Calculated properties

crystal, space group, case, theory, remark, result
Sc2GaN3, P-3m1, "Si substituting for Ga, 1 in 4", LDA, -, calculated largest energy gap near the Fermi level 0.426 eV; calculated occupied-unoccupied gap 0.000 eV
AuScSi, P-6m2, "In_Au, substitution level 1/8", PBEsol, -, energy of substitution 1.99 eV
anti-K2NiF4-type Bi2Ca4O, -, -, MACE-MPA-0+D3(BJ) (machine-learned potential), -, formation energy from the elements -1.63 eV per atom
CdAl2(100) slab, I4/mmm, 7.6 Å thin film, PBEsol, doubtful: it includes the strain energy of another functional's geometry, surface energy γ 0.85 J m⁻²